Calculated properties

Tl₂TeCl₂Br₄ in C2/m, monoclinic, (110) surface plane, 11.9 Å thick layer
functional: DFT-PBEsol
surface energy: 0.03 J/m²

CsNa2H2F in Immm, (010) surface, 9.2 Å film
functional: r²SCAN+rVV10
surface energy: 0.31 J/m²